{"formula": "Ba2CN2BrI", "sg": "Cm", "case": "at 3 GPa", "xc": "SOGGA", "softest optical mode frequency at q = 0 (negative if unstable) [cm^-1]": 60.26, "average high-frequency dielectric constant": 3.999, "isotropically averaged refractive index n(λ → ∞)": 2.000}
{"formula": "GaAl3N4", "sg": "C2/m, #12", "case": "-3% biaxial strain in (001), no Poisson relaxation", "xc": "r²SCAN", "E_strain [meV/atom]": 36.26, "mean in-plane stress σ_∥ (positive = tensile) [GPa]": -24.01}